Calculated properties

SnHfO4 [P-3m1] was studied in HSE06+D3(BJ), where its calculated lowest direct bandgap equals 3.759 eV.